| formula | space group | case | functional | remark | result |
|---|---|---|---|---|---|
| vdW heterojunction of 1L PtS2 on 1L H-MoTe2 with antiparallel AbA-AcB stacking order | - | stacking sequence read from the bottom up, capital letters denote anions, lattice-matched by strain | LDA | not checked against measurements | ΔE relative to AbA BaC stacking 94.97 meV per unit cell; van der Waals gap (distance between facing atomic planes) 3.838 Å; potential step (top vacuum minus bottom vacuum) -149.4 mV |
| SiCl4* dissociation to SiCl3* + Cl* on Ni-terminated δ-Ni2Si(100) (cell axes ordered b < a < c) | - | - | harmonic transition-state theory on rev-vdW-DF2 | this method missed its lab check on barriers; the saddle is mainly another motion than the bond's breaking | decadic logarithm of the forward rate coefficient in s⁻¹ at 200 °C 8.4; decadic logarithm of the forward rate coefficient in s⁻¹ at 300 °C 9.1; decadic logarithm of the forward rate coefficient in s⁻¹ at 400 °C 9.6; log10 kb (s⁻¹ per site, unit coverages) at 300 °C -1.2; log10 γ at 300 °C, γ = reaction probability per gas-surface collision -0.1 |
| free pair of neutral calcium and manganese atoms | - | most stable electronic state found, E = 0 for the dissociated atoms | scalar-relativistic LDA | not checked against measurements | energy relative to the separated atoms at R = 0.2 Å 9459.1 eV; energy relative to the separated atoms at R = 0.25 Å 5899.4 eV; energy relative to the separated atoms at R = 0.3 Å 3823.6 eV; energy relative to the separated atoms at R = 0.35 Å 2558.2 eV; energy relative to the separated atoms at R = 0.4 Å 1776.9 eV; energy relative to the separated atoms at R = 0.45 Å 1281.9 eV |
| an isolated pair of neutral Kr and W atoms | - | lowest electronic state found, relative to the separate atoms | scalar-relativistic MP2 | not checked against measurements | energy relative to the separated atoms at R = 0.6 Å 1644.1 eV; energy relative to the separated atoms at R = 0.7 Å 925.2 eV; energy relative to the separated atoms at R = 0.8 Å 555.7 eV; energy relative to the separated atoms at R = 0.9 Å 346.4 eV; energy relative to the separated atoms at R = 1 Å 221.0 eV |
| O diffusion along the Rh(111)/Ti-terminated TiN(111) coincidence interface | - | 16:13 surface unit cells, twist angle 13.9°, in-plane strain in TiN of -0.4% and -0.4% | r2SCAN | this method missed its lab check; an idealized interface | Ea along [-101], with any defect formation energy included 1.40 eV; Ea along [1-21], with any defect formation energy included 1.40 eV; activation energy difference relative to bulk diffusion, along the easiest direction -0.13 eV; ΔQ + E_seg for the direction of lowest activation energy, with ΔQ = Qgb − Q_bulk -2.91 eV |
| a single Cu adatom on Pd(110) | - | - | RPBE | the same calculation in r2SCAN+rVV10 missed its lab check on metal adatoms; the slab's magnetism may be an artefact | Eb of the adatom relative to the free atom (negative = bound) -2.991 eV |
| bare TiN(100) | - | reaction BuSH → SBu* + H* (by S-H scission, on the surface's metal atoms; BuSH = butanethiol), 1.16 nm² cell | optB88-vdW//r²SCAN+rVV10 | not checked against measurements | ΔE_rxn (separated reactants → adsorbed products) -1.27 eV |
| CoCl2(10-14) with one added CoCl2 unit | - | reaction Co(CO)* + 2 Cl* → CoCl2(CO)(g) at the added Co atom (originally bonded to 4 Cl), 1.49 nm² cell | RPBE//r²SCAN+rVV10 | not checked against measurements; another spin state is close in energy; its electronic state is in doubt | energy cost of releasing the etch product from the surface into the gas phase 0.50 eV |
| IGZO (InGaZnO4) | P2/m, No. 10 | substitutional Hg impurity at the Ga site (Hg_Ga), cation-ordered structure, total magnetic moment 1 μB for q = 0 and 0 μB for q = -1 | HSE06 | from an extrapolated curve; such barriers missed their lab check, and real ones can be far lower | Eb,p (classical, CC diagram, q = -1 before capture) 0.07 eV |
| SiHF3* dissociation to SiF3* + H* at the (111) surface of iridium | - | - | rev-vdW-DF2 | this method missed its lab check; the path may rise further; it probably has a faster way to split; only an estimate, as no saddle converged | reaction barrier measured from the adsorbed reactant 0.01 eV; energy of the activated complex relative to the reactant in the gas phase -0.21 eV |
| CHCCHCHCCHC adsorbed on Ru(10-11) | - | - | optB88-vdW//rev-vdW-DF2 | the same calculation in rev-vdW-DF2 missed its lab check | formation energy with CH4(g) and H2(g) as reference states 5.92 eV |
| removal of one hydrogen atom from an isolated HfHF3 molecule to leave HfF3 | - | - | r²SCAN-D4//ωB97X-D3(BJ) | not checked against measurements | bond dissociation energy at 0 K 3.29 eV |
| clean Mo(110) surface | - | band of the up-and-down vibration of H bonded to three Mo (mixed with the in-plane vibration of H bonded to three Mo; one mode per cell) at the reacting site before the step Br* + H* → HBr (earlier: HBr dissociates at a bond to H), 1.1 nm² per periodic cell | rev-vdW-DF2 | not checked against measurements | IR band intensity per simulation cell (electric field along the surface normal) 0.3 km/mol |
| Re2Al | I4/mmm, No. 139 | vacancy on the Al sublattice (V_Al) | r2SCAN | - | defect relaxation volume (96-site supercell) -2.7 Å3 |
| removal of one chlorine atom from an isolated TiHCl3 molecule to leave TiHCl2 | - | - | PBE0-D3(BJ)//ωB97X-D3(BJ) | not checked against measurements | bond dissociation energy at 0 K 4.12 eV |
| α-quartz SiO2 | P3221 | C on Si's site next to a vacancy of Si, charge -3, spin 1/2, about C1 symmetry, nucleus: O with 1 Si at 1.60 Å, with the most spin | HSE06 | HSE06, which gave the structure, may spread the hole too far | ¹⁷O principal hyperfine coupling constant (smallest in magnitude) 8.64 MHz; ¹⁷O principal hyperfine coupling constant (middle by magnitude) 10.8 MHz; largest-magnitude principal value of the ¹⁷O hyperfine tensor -271 MHz; core contribution to the ¹⁷O Fermi contact term 78.7 MHz |
| 4H-silicon carbide | - | silicon–carbon divacancy (V_Si–V_C), 4H polytype, charge -3, spin 1/2, on the hexagonal site of C and the quasi-cubic site of Si, about Cs symmetry, nucleus: C with 4 Si at 1.88 to 1.90 Å, 1.9 Å from the atom with the most spin, mean of 2 alike | DD-PBE0 on HSE06 geometries | - | isotropic ¹³C hyperfine coupling constant 13.1 MHz; b(¹³C) (where A∥ = a + 2b) 3.23 MHz; ∫(ρ↑ − ρ↓) dV over the atom's Voronoi cell 0.036 electrons |
| amorphous In2O3 | - | O atom (bonded to 4 In; to 3 In without the defect; 2.47 Å from the defect) at interstitial H (charge -1; as H on metal; nearest metals In at 1.9 Å, In at 1.9 Å, In at 2.6 Å, In at 2.6 Å and In at 3.8 Å) | r2SCAN | not checked against measurements; a learned potential made the glass; usually not the lowest form at this charge; without the cell's charged background, about 0.2 eV higher per unit of positive charge; with the core hole its sign may differ | initial-state O 1s core-level binding energy shift relative to the O average in the defect-free film -0.38 eV; O 1s binding energy shift without final-state effects, relative to the same atom in the absence of the defect -0.13 eV |
| clean W(110) surface | - | reaction Ta(NtBu)(NMe2)3 → Ta(NtBu)(NMe2)2* + NMe2* (Ta(NtBu)(NMe2)3 = (tert-butylimido)tris(dimethylamido)tantalum) at a full inhibitor layer of butanethiol (bound by BuSH → C4H9* + S* + ½ H2; 2.7 per nm²), less one molecule per cell,, in-plane cell area 1.48 nm² | rev-vdW-DF2//r²SCAN+rVV10 | not checked against measurements; the inhibitors move aside, over an unknown barrier | ΔE_rxn (separated reactants → adsorbed products) -0.91 eV |
| perovskite CaTiO3 with 6 Sn for Ti in 8 formula units | - | one quasi-random cell, stress-free, space group P21, pseudocubic axes a ≤ b ≤ c, single domain at 0 K and fixed strain | PBEsol | not checked against measurements; r2SCAN+rVV10 overestimates undoped CaTiO3's permittivity | large-signal εr (E ∥ b, ±1 MV/cm) 28.5; change in b-axis polarization from 0 to 1 MV/cm, for the stiffer sign of the field 2.35 μC/cm2; ESD at 1 MV/cm along b (stiffer bias polarity) 1.16 J/cm³; induced polarization along b at 1 MV/cm for the field polarity with the larger response 2.52 μC/cm2; energy storage density at 1 MV/cm along b, in the softer direction 1.27 J/cm³ |
| the aqueous cleavage of the Si-O bond of Si(OH)F2-OH by HF with H3O⁺ | - | 3 further explicit waters, etchant at 1 mol/L, its parts already together, associative path | ωB97M-V/SMD//B3LYP-D4 | this method missed its lab check | overall free-energy barrier ΔG‡ (25 °C, largest climb from the reactants or any earlier minimum) 45.8 kJ/mol; common logarithm of the transition-state theory (TST) rate per bond per second with 1 molar pre-associated etchant at 25 °C 4.8 |
| Ca-Ti co-doped wurtzite GaN with 4.17% Ca and 4.17% Ti on the cation sites | - | unstressed, one Ga44Ca2Ti2N48 SQS, uniform polarity inversion across the flat-layer hexagonal state | r2SCAN | the same calculation in r2SCAN+rVV10 missed its lab check; real films switch at far lower fields | intrinsic Ec from the steepest slope of the path (forward) 37.0 MV/cm; intrinsic Ec from the steepest slope of the path (backward) 36.8 MV/cm |
| dimer-reconstructed Si(100)-(2×1) surface with each dimer atom capped by one H | - | etch step (*Ge)2(*GeH)SiF + HF(g) → (*Ge)2SiF2 + *GeH2 (HF breaking the Si-Ge dimer bond; Ge in place of three of the site's Si neighbours), 1.18 nm² slab cell | RPBE//r²SCAN+rVV10 | r2SCAN+rVV10 missed its lab check on barriers | E(TS) − E(adsorbed state) 1.39 eV; ETS − E_separated reactants 1.33 eV; Ea,rev 2.17 eV |
| isolated ZnO(0001) slab of 4 cation planes built from the P6_3mc wurtzite phase | - | 2 each of F⁻ and H⁺ adsorbed on the positive and negative surfaces, respectively, per 2×2 cell of 36 Å² | r²SCAN+rVV10 | not checked against measurements | ECoN in cation layer 1 (numbered from the positive face of the polarization) 4.3; ECoN in cation layer 2 (numbered from the positive face of the polarization) 4.0; ECoN in cation layer 3 (numbered from the positive face of the polarization) 4.0; ECoN in cation layer 4 (numbered from the positive face of the polarization) 3.8 |
| the aqueous cleavage of the Si-O bond of SiF3-OSiH3 (a cluster model of SiO2) by H3PO4 | - | 3 further explicit waters, etchant at 1 mol/L, associative path | PBE0-D3(BJ)/SMD//B3LYP-D4 | this method missed its lab check | overall free-energy barrier ΔG‡ (25 °C, largest climb from the reactants or any earlier minimum) 52.0 kJ/mol; log10 of the pseudo-first-order Eyring rate constant per bond in s⁻¹ at 25 °C and 1 mol/L etchant 3.7 |
| the aqueous cleavage of the Si-C bond of SiF3-CH2SiH3 (a cluster model of SiC or SiCO) by F⁻ | - | 3 further explicit waters, etchant at 1 mol/L, associative path | ωB97M-V/C-PCM//B3LYP-D4 | this method missed its lab check | overall free-energy barrier ΔG‡ (25 °C, largest climb from the reactants or any earlier minimum) 120.0 kJ/mol; log10 of the pseudo-first-order Eyring rate constant per bond in s⁻¹ at 25 °C and 1 mol/L etchant -8.2 |
| interstitially incorporated Cu in amorphous SrTiO3 | - | in charge state +2, mean value across supercells | r2SCAN | a learned potential made the glass | Bader charge of Cu in the initial state of the migration 1.13 e; M_tot (initial state of migration) 1 μB; first-neighbor distance of Cu at the starting point of the migration path 1.93 Å; strain energy of the glass in the initial state of migration 3.25 eV |
| Pca21-phase ZrO2 doped with 6.25% Y and 3.12% Ge (cation-site basis) and containing 1.56% compensating O vacancies (O-site basis) | - | σ = 0, one Zr29Y2GeO63 SQS supercell, coherent polarization reversal with polar/spacer layer exchange | r²SCAN+rVV10 | - | saddle-point volume per cation site 34.29 Å3; calculated band gap Eg (at the transition state) 4.12 eV |
| scandium trialuminide (Al3Sc) | Pm-3m, No. 221 | unsupported 3.07-nm-thick nanosheet with (111) faces, made, slab of 13 atomic layers, ordered H adlayer (3.5 atoms/nm²) on the top surface, 300 K, transport along [1-21] | PBEsol on rescaled r²SCAN geometries | not checked against measurements | width-normalized ballistic conductance at ΔEF = -0.2 eV 15.4 G₀/nm; width-normalized ballistic conductance at ΔEF = -0.1 eV 13.6 G₀/nm; width-normalized ballistic conductance at ΔEF = +0.1 eV 14.8 G₀/nm; width-normalized ballistic conductance at ΔEF = +0.2 eV 14.5 G₀/nm |
| polar orthorhombic (Pca21) HfO2 with Al on 18.8% of the cation sites and compensating vacancies on 4.69% of the O sites | - | stress-free, one quasi-random Hf26Al6O61 cell | r²SCAN+rVV10 | the polar phase is strongly distorted | effective coordination number of aluminum 4.7; mean bond length of aluminum atoms 1.876 Å; effective coordination number of hafnium 6.3; mean bond length of hafnium atoms 2.107 Å; effective coordination number of oxygen 3.0; mean bond length of oxygen atoms 2.054 Å |
| free pair of neutral manganese and arsenic atoms | - | in the lowest electronic state located | scalar-relativistic r²SCAN | - | highest occupied one-electron energy level at an internuclear separation of 0.25 Å -4.11 eV; highest occupied one-electron energy level at an internuclear separation of 0.3 Å -4.01 eV; highest occupied one-electron energy level at an internuclear separation of 0.35 Å -4.15 eV; highest occupied one-electron energy level at an internuclear separation of 0.4 Å -5.24 eV; highest occupied one-electron energy level at an internuclear separation of 0.45 Å -5.26 eV; highest occupied one-electron energy level at an internuclear separation of 0.5 Å -5.19 eV |
| NH3-facilitated water attack on cluster-modeled GeO2 (Ge(OH)3-OGe(OH)3) with Ge-O bond rupture in an aqueous medium | - | 1 M etchant, 3 more waters treated explicitly, associative channel | ωB97M-V/SMD//B3LYP-D4 | this method missed its lab check | overall free-energy barrier ΔG‡ (25 °C, largest climb from the reactants or any earlier minimum) 32.5 kJ/mol; log10 of the pseudo-first-order Eyring rate constant per bond in s⁻¹ at 25 °C and 1 mol/L etchant 7.1; log_10 of the second-order transition-state theory rate constant per bond in M⁻¹ s⁻¹ (25 °C, dilute limit) 7.1 |